Calculated properties

Compound	Space group	Functional	Calculated band-gap energy [eV]
Sn3ZnO4	Amm2	rVV10	0.86
Ba₂Rh₂Zn	R-3m, #166	r²SCAN	0.00
CdSnSeTe	P3m1	HSEsol	0.00
TiSn₂S₆	R-3, #148	HSE06+D3(BJ)	0.76